DFT results

According to transition-state theory on HSE06-D3(BJ)//r²SCAN+rVV10, the reaction MoCl5 → MoCl4* + Cl* at a full inhibitor layer of butanethiol (bound by BuSH → C4H9S* + H*; 0.7 per nm²) on SiO<sub>2</sub> (amorphous, dried, strained exposed Si, 1.4 free OH/nm²) (supercell area 1.45 nm², p<sub>gas</sub> = 10 Pa) (remark: not checked against measurements; one patch of a glass that a learned potential made; the product can fall back, so it assumes a further step that takes 1 s; the slab has a lower form; with estimated vibrations) has a log10 of the net rate per site in s⁻¹ at 250 °C, ignoring competing reactions of -2.3, a log10 of the net rate per site in s⁻¹ at 400 °C, ignoring competing reactions of -2.9 and a log10 of the net rate per site in s⁻¹ at 550 °C, ignoring competing reactions of -4.7.